| compound | functional | remark | thermochemical threshold at 0 K [eV] |
|---|---|---|---|
| dissociative electron ionisation of an isolated SnH<sub>3</sub>Br molecule giving neutral SnH<sub>3</sub>, Br⁺ and 2 outgoing electrons | ωB97M-V//ωB97X-D3(BJ) | not checked against measurements | 15.04 |